Computed values

[GGA-PBE] fcc Ta (remark: doubtful: it includes the strain energy of another functional's geometry): relative total energy (P42/mnm phase taken as zero) = 242.6 meV per atom
[PBEsol+D3(BJ)] ZnO [F-43m]: relative total energy (P42/mnm phase taken as zero) = -32.79 meV per atom
[GGA-PBE] MgO [P63/mmc] (remark: doubtful: it includes the strain energy of another functional's geometry): relative total energy (P42/mnm phase taken as zero) = 370.2 meV per atom
[MACE-MPA-0 (machine-learned potential)] BeO [F-43m]: relative total energy (P42/mnm phase taken as zero) = -6.81 meV per atom